Simulation summary

At the PET-OMat-S (machine-learned potential) level, tetragonal Cu₄ScP₂ in P4₂/mnm shows a shear modulus (Hill average) of 57.58 GPa, a Young's modulus (Hill average) of 150.5 GPa, an elastic constant C11 of 201.3 GPa, an elastic constant C12 of 93.04 GPa, an elastic constant C13 of 89.76 GPa and an elastic constant C33 of 221.5 GPa.
According to DFT-PBEsol, tetragonal In₄P₃Bi in I-42m has a shear modulus (Hill average) of 25.98 GPa, a Young's modulus (Hill average) of 67.54 GPa, an elastic constant C11 of 79.56 GPa, an elastic constant C12 of 44.51 GPa, an elastic constant C13 of 44.94 GPa and an elastic constant C33 of 78.54 GPa.
At the SevenNet-l3i5 (machine-learned potential) level, rhombohedral Pb₂NaLiCl₆ in R3 shows a shear modulus (Hill average) of 7.57 GPa, a Young's modulus (Hill average) of 19.99 GPa, an elastic constant C11 of 30.16 GPa, an elastic constant C12 of 17.31 GPa, an elastic constant C13 of 12.56 GPa and an elastic constant C33 of 24.69 GPa.
At the DFT-PBEsol level, Cs2CeCl6 in Fm-3m shows a shear modulus (Hill average) of 4.83 GPa, a Young's modulus (Hill average) of 12.51 GPa, an elastic constant C11 of 15.14 GPa, an elastic constant C12 of 7.65 GPa and an elastic constant C44 of 5.73 GPa.
According to DFT-r2SCAN, trigonal Bi₂MgO₆ in P-31m has a shear modulus (Hill average) of 51.81 GPa, a Young's modulus (Hill average) of 134.3 GPa, an elastic constant C11 of 227.8 GPa, an elastic constant C12 of 119.5 GPa and an elastic constant C13 of 63.37 GPa.
According to DFT-PBEsol, tetragonal AlMg₂NaSe₄ in I-42m has a shear modulus (Hill average) of 11.37 GPa, a Young's modulus (Hill average) of 31.07 GPa, an elastic constant C11 of 66.04 GPa, an elastic constant C12 of 35.09 GPa and an elastic constant C13 of 37.38 GPa.
According to PET-OMat-S (machine-learned potential), cubic Mo₃Zr in Fm-3m (in the unit cell of TiMo₃) has a shear modulus (Hill average) of 80.68 GPa, a Young's modulus (Hill average) of 220.6 GPa, an elastic constant C11 of 421.8 GPa, an elastic constant C12 of 203.5 GPa, an elastic constant C44 of 65.78 GPa and a Poisson's ratio (Hill average) of 0.367.
According to MACE-MPA-0 (machine-learned potential), monoclinic Ti₂PdCu in Pm has a shear modulus (Hill average) of 31.81 GPa, a Young's modulus (Hill average) of 88.49 GPa, a Poisson's ratio (Hill average) of 0.391, a longitudinal speed of sound in a polycrystal of 4.919 km/s, a transverse speed of sound in a polycrystal of 2.080 km/s and an elastic Debye temperature of 283.9 K.
At the PET-OMat-S (machine-learned potential) level, tetragonal Ga₂Co₂Y in I4/mmm shows a shear modulus (Hill average) of 43.39 GPa, a Young's modulus (Hill average) of 115.2 GPa, an elastic constant C11 of 161.3 GPa, an elastic constant C12 of 78.13 GPa, an elastic constant C13 of 91.76 GPa and an elastic constant C33 of 159.1 GPa.
At the PET-OMat-S (machine-learned potential) level, MnPtPd2 in P4/mmm shows a shear modulus (Hill average) of 57.24 GPa, a Young's modulus (Hill average) of 152.7 GPa, an elastic constant C11 of 194.8 GPa, an elastic constant C12 of 132.0 GPa, an elastic constant C13 of 131.9 GPa and an elastic constant C33 of 195.3 GPa.
At the SevenNet-l3i5 (machine-learned potential) level, orthorhombic AgCaSrN in Cmcm shows a shear modulus (Hill average) of 22.63 GPa, a Young's modulus (Hill average) of 57.15 GPa, a Poisson's ratio (Hill average) of 0.262, a longitudinal speed of sound in a polycrystal of 3.966 km/s, a transverse speed of sound in a polycrystal of 2.251 km/s and an elastic Debye temperature of 261.3 K.
At the DFT-PBEsol level, triclinic Cd₂CuC₁₀N₄O₈H₁₄Cl₄ in P-1 shows a shear modulus (Hill average) of 7.78 GPa, a Young's modulus (Hill average) of 20.41 GPa, a largest spin moment on one atom of 0.614 μB, a Poisson's ratio (Hill average) of 0.312, a longitudinal speed of sound in a polycrystal of 3.475 km/s and a transverse speed of sound in a polycrystal of 1.818 km/s.
According to PET-OMAD-S (machine-learned potential), ZnIn4As4S in R3m has a shear modulus (Hill average) of 24.08 GPa, a Young's modulus (Hill average) of 62.98 GPa, an elastic constant C11 of 91.33 GPa, an elastic constant C12 of 38.48 GPa, an elastic constant C13 of 32.44 GPa and an elastic constant C33 of 101.8 GPa.
According to PET-OMat-S (machine-learned potential), orthorhombic TaSi₅Ge₆ in C222 has a shear modulus (Hill average) of 33.79 GPa, a Young's modulus (Hill average) of 87.26 GPa, a Poisson's ratio (Hill average) of 0.291, a longitudinal speed of sound in a polycrystal of 4.996 km/s, a transverse speed of sound in a polycrystal of 2.713 km/s and an elastic Debye temperature of 317.7 K.
At the MACE-MPA-0 (machine-learned potential) level, cubic Cu₃CrTe₄ in P-43m shows a shear modulus (Hill average) of 14.05 GPa, a Young's modulus (Hill average) of 35.35 GPa, an elastic constant C11 of 40.26 GPa, an elastic constant C12 of 16.37 GPa, an elastic constant C44 of 15.66 GPa and a Poisson's ratio (Hill average) of 0.258.
At the MACE-MPA-0 (machine-learned potential) level, hexagonal Sn₂InPd₃ in P6/mmm (in the unit cell of Ni₃InSn₂) shows a shear modulus (Hill average) of 84.09 GPa, a Young's modulus (Hill average) of 226.7 GPa, an elastic constant C11 of 388.5 GPa, an elastic constant C12 of 214.1 GPa, an elastic constant C13 of 157.6 GPa and an elastic constant C33 of 399.2 GPa.